First-principles data

compound, symmetry, functional, theoretical band gap [eV]
orthorhombic ordered GaP₀.₅As₀.₂₅Sb₀.₂₅, "Pmm2, orthorhombic", hybrid DFT (HSE06), 1.1
tetragonal AlSc₃Ru₂, "P4/mmm, tetragonal", hybrid DFT (HSE06), 0.0